Simulation summary

formula; symmetry; functional; result
Hf2ZrSe6; C2/m; r2SCAN+rVV10 shifted to the HSE06 gap; "n(589 nm) at 34° from c 3.24; b-axis refractive index at 589 nm 4.70; refractive index at 589 nm in a direction 49° from the a axis 4.75"
Rb2Zn(CO3)2; C2/m; r2SCAN shifted to the HSE06 gap; "n(589 nm) at 8° from c 1.50; n (λ = 589 nm, E nearly ⊥ bc) 1.62; b-axis refractive index at 589 nm 1.63"
Na2Sc2VO6; C2/m; r2SCAN+U shifted to the HSE06 gap; "n(589 nm) at 27° from c 1.81; b-axis refractive index at 589 nm 1.98; refractive index at 589 nm in a direction 10° from the a axis 2.05"
wurtzite BeS; P6_3mc; r2SCAN shifted to the HSE06 gap; "refractive index at 589 nm (E ⊥ c) 2.27; n (E ∥ c, λ = 589 nm) 2.29"
BiMnVO5; P-1; r2SCAN+U shifted to the HSE06 gap; "n(589 nm) at 17° from c 2.31; refractive index at 589 nm in a direction 33° from the a axis 2.49; refractive index at 589 nm for light polarized at 27° to b 2.68"
Fr2Tl3Br5; C2/m; r2SCAN+rVV10 shifted to the HSE06 gap; "b-axis refractive index at 589 nm 1.95; n(589 nm) nearly ⊥ ab 2.01; refractive index at 589 nm in a direction 6° from the a axis 2.03"
Li5CrI8; Cmmm; r2SCAN+U+rVV10 shifted to the HSE06 gap; "n_a(589 nm) 2.45; b-axis refractive index at 589 nm 2.45; n (E ∥ c, λ = 589 nm) 2.48"
CaCo3V4O12; P1; r2SCAN+U shifted to the HSE06 gap; "refractive index at 589 nm for light polarized at 24° to b 2.81; refractive index at 589 nm in a direction 64° from the a axis 2.90; refractive index at 589 nm in a direction 27° from the a axis 3.08"